At the r²SCAN level, CuZn2InO4 (P-3m1) shows a magnetic moment of 0.00 μB per atom.

At the HSE06 level, NaLuSiO4 (Pnma) shows a magnetic moment of 0.00 μB per atom.

At the r²SCAN level, SnSi23 (P3m1) shows a magnetic moment of 0.00 μB per atom.

At the r2SCAN+rVV10 level, KBa2Ge3SbSe (C2/m) shows a magnetic moment of 0.00 μB per atom.

According to r²SCAN, Ba2ZnTeO6 (Fm-3m) has a magnetic moment of 0.00 μB per atom.

At the r2SCAN+rVV10 level, RaB2O4 (Pbcn) shows a magnetic moment of 0.00 μB per atom.

According to r²SCAN, Ti4Nb2WSb (I4/mmm) has a magnetic moment of 0.00 μB per atom.

At the r²SCAN level, In2Hf7N8 (P-6m2) shows a magnetic moment of 0.00 μB per atom.

According to r2SCAN+rVV10, PbZn26Te27 (F-43m) has a magnetic moment of 0.00 μB per atom.

According to r²SCAN, ReTeS (F-43m) has a magnetic moment of 0.00 μB per atom.

At the HSE06 level, ordered In0.5Ga0.5N (P-4m2) shows a magnetic moment of 0.00 μB per atom.

At the r²SCAN level, Ag2CdSiS4 (P21/c) shows a magnetic moment of 0.00 μB per atom.